DFT results

As measured, InSe (phase not stated) has a band gap of 1.2 eV (direct, bulk). With r²SCAN, we obtain for InSe [Pnnm, #58] a calculated band gap of 1.26 eV.